DFT results

compound	system	functional	remark	result
step CH3CH2OH* → CH3CH2O* + H* on DMPD-precovered Ru(0001) (1.3 DMPD/nm²)	1.59 nm² cell, dmpd: 2,4-dimethylpentadienyl	rev-vdW-DF2	not checked against measurements	ΔE of reaction with adsorbates at infinite separation -0.66 eV
SiBrCH3* → CH3* + SiBr* on Mo(110)	-	RPBE//rev-vdW-DF2	not checked against measurements	ΔE of reaction with adsorbates at infinite separation -0.74 eV
CCCHO* → HCO* + C2* on Ir(100)	-	RPBE//rev-vdW-DF2	not checked against measurements	ΔE of reaction with adsorbates at infinite separation 0.12 eV
CHCCH(CH)O* → CHCHO* + CHC* on Rh(100)	-	rev-vdW-DF2	not checked against measurements	ΔE of reaction with adsorbates at infinite separation -0.88 eV
Ge monolayer on Si(001)-(2×1), bare except at the reaction site	reaction PHC(CH3)3* → PC(CH3)3* + H* (decomposition of an adsorbed fragment; the group's H moves to a surface Ge atom that is three or more bonds from its site, and its P atom bonds to a surface Ge atom that is two bonds from its site) at the two atoms of one dimer (Ge-PHC(CH3)3 and Ge-H), lateral cell area of 2.36 nm²	HSE06-D3(BJ)//r2SCAN+rVV10	not checked against measurements	reaction energy to the product, at the best site found 0.01 eV
otherwise H-covered Ge(001) with a (2×1) reconstruction	reaction SnCl3* + H* → SnCl2* + HCl(g) (elimination from an adsorbed fragment; the group's Cl leaves with the other site's H) at the two atoms of one dimer (Ge-SnCl3 and Ge-H), lateral cell area of 2.56 nm²	r2SCAN+rVV10	not checked against measurements; the surface rearranged as it relaxed	reaction energy to the separated products at the best site found 1.25 eV
reaction SiHC(CH3)(NCH3)2* → Me-amd* + SiH* on Co(0001)	Me-amd: N,N'-dimethylacetamidinate	rev-vdW-DF2	not checked against measurements	ΔE of reaction with adsorbates at infinite separation -1.61 eV
clean GaN(000-1)-2×2 with Ga adatoms	reaction Zn(C2H5)2(g) → ZnC2H5* + C2H5* (dissociative adsorption; ZnC2H5 goes to the N rest atom and C2H5 to the Ga adatom) at an adatom and the nearest rest atom (bare Ga and bare N), 1.05 nm² cell	HSE06-D3(BJ)//r2SCAN+rVV10	not checked against measurements	reaction energy from separated reactants to product -4.01 eV
elementary step CHCNH2* → CHCNH* + H* on the Al/Cu-terminated η2-CuAl(001) surface, with cell axes ordered b < c < a	-	optB88-vdW//rev-vdW-DF2	not checked against measurements	ΔE of reaction with adsorbates at infinite separation 0.03 eV
reaction Ni(Me-amd)* → Ni(CH3NC(CH3)NCH2)* + H* on Al-terminated NiAl(100)	Me-amd: N,N'-dimethylacetamidinate	optB88-vdW//rev-vdW-DF2	this method puts whole depositions too far uphill	ΔE of reaction with adsorbates at infinite separation -0.19 eV
elementary step SiHN(CH2CH(CH3)(O))(CH3)2* → SiH* + dmap* over Ni(111)	dmap: 1-dimethylamino-2-propoxide	r2SCAN+rVV10//rev-vdW-DF2	not checked against measurements	ΔE of reaction with adsorbates at infinite separation -0.50 eV
SiOCN glass (H atomic fraction 11%, model stoichiometry Si40O40N18C10H14)	reaction Si-C + CH3OH → Si-OCH3 + H-C of one molecule with one Si-C bond, on average for 3 bonds taken as representative	rev-vdW-DF2 on r2SCAN+rVV10 geometries	the same calculation in r2SCAN+rVV10 missed its lab check on reaction energies; the glass is a bond-switching model	reaction energy ΔE referenced to the isolated molecule and the bare glass, negative if favorable 0.94 eV
Cl loss from SiH2Cl2* to give SiH2Cl* and Cl* on the Si-terminated (10-12) facet of TaSi2 already carrying 11.8 Si adatoms per nm²	lateral cell area: 1.53 nm²	RPBE//rev-vdW-DF2	not checked against measurements	ΔE of reaction with adsorbates at infinite separation -1.18 eV
decomposition of chemisorbed or physisorbed CH3N(CH3)CH2CH2N to surface-bound CH3N(CH2)CH2CH2N and H on Co/Si-terminated CoSi2(110)	-	r2SCAN+rVV10//rev-vdW-DF2	not checked against measurements	ΔE of reaction with adsorbates at infinite separation -0.07 eV
Si(111)-(2×2) in the adatom/rest-atom reconstruction, adsorbate-free	etch step XeF2(g) → F (on 1 Si) + XeF (on 1 Si) (XeF2 breaking its Xe-F bond), A = 1.54 nm² per surface cell	r2SCAN+rVV10	not checked against measurements	reaction energy relative to the separated reactants -4.20 eV
clean Y2O3(111) slab with the bixbyite structure	ligand transfer O* + COF2 → O-COF* + F*, which hands F to a top Y atom (originally bonded to 5 O), A = 1.94 nm² per surface cell	RPBE//r2SCAN+rVV10	not checked against measurements; a halogen has also taken the site of a surface O; the ligand ends on another atom	reaction energy ΔE = E(product) − E(separated reactants), most favorable site found -3.23 eV
reaction Ru(Cp)* → Ru* + (Cp)* on Al/Ru-terminated RuAl(110)	-	RPBE//rev-vdW-DF2	this method puts whole depositions too far uphill	ΔE of reaction with adsorbates at infinite separation 1.33 eV
H-transfer step from adsorbed HCN to the Pt(111) surface, HCN* → CN* + H*	-	optB88-vdW//rev-vdW-DF2	not checked against measurements	ΔE of reaction with adsorbates at infinite separation 0.22 eV
hydroxylated anatase TiO2(001) surface with a terminal OH density of 4.7 nm⁻²	reaction O-H* + MgCp2 → O-Mg(C5H5)* + CpH (first ligand exchange), lateral cell area of 1.28 nm²	HSE06-D3(BJ)//r2SCAN+rVV10	not checked against measurements	reaction energy from separated reactants to separated products -0.76 eV; energy of reaction from isolated reactants to isolated products, at the best site identified -1.23 eV; reaction energy ΔE, separated reactants → adsorbed products (before desorption) -1.17 eV; desorption energy of the gaseous product 0.41 eV
β-Si3N4(0001) with 6.0 NH2 and 6.0 NH per nm²	etch step (*N)2(*NH)Hf(NH2) + HCl(g) → (*N)2(*NH)HfCl + NH3(g) (HCl replacing NH2; Hf in place of the reacting Si atom; the site also has a dative bond to *NH), 1.50 nm² cell	r2SCAN+rVV10	not checked against measurements	reaction energy from separated reactants to separated products -1.45 eV; energy of the adsorbed products relative to the separated reactants -1.87 eV; desorption energy of the gas-phase product 0.42 eV
OH-terminated α-cristobalite SiO2(101), 4.9 single SiOH/nm²	reaction O-H* + Mn(iPr-amd)2 → O-Mn(iPr-amd)* + HiPr-amd (first ligand exchange; iPr-amd = N,N'-diisopropylacetamidinato), lateral cell area of 1.63 nm²	r2SCAN+rVV10	not checked against measurements; a second program differs on some of this step's energies	reaction energy from separated reactants to separated products -0.81 eV; reaction energy ΔE, separated reactants → adsorbed products (before desorption) -1.69 eV; desorption energy of the gaseous product 0.87 eV
bare bixbyite In2O3(111)	etch step *InCl + HCl(g) → *InCl-Cl + H (on 1 O) (HCl splitting its H-Cl bond; once the site has reacted with 1 HCl), 1.78 nm² cell	r2SCAN+rVV10	not checked against measurements; other bonds change too; the product isn't quite the equation's	product energy relative to the separated reactants -1.29 eV
amorphous La2Si2O7	reaction La-O + H2 → La-H + H-O of one molecule with one La-O bond, mean over 3 typical bonds	r2SCAN+rVV10	this method missed its lab check on reaction energies; a learned potential made the glass; the search is unsure in glasses with a metal; many such bonds gave no path; at some sites the attacked bond doesn't fully break	reaction energy ΔE referenced to the isolated molecule and the bare glass, negative if favorable 1.62 eV
splitting of surface-bound SiH2Cl2 into surface-bound SiHCl2 and H on the Co/Si-terminated (100) face of CoSi already carrying 3.4 CO adsorbates per square nanometer	lateral cell area: 1.17 nm²	r2SCAN+rVV10//rev-vdW-DF2	not checked against measurements; the slab's lower magnetic state isn't used	ΔE of reaction with adsorbates at infinite separation -0.02 eV